With RPA@r2SCAN, we obtain for Co3NiB4 (Pm) an energy relative to the composition-weighted average of CoB and NiB in their Pnma forms of -13.17 meV per atom.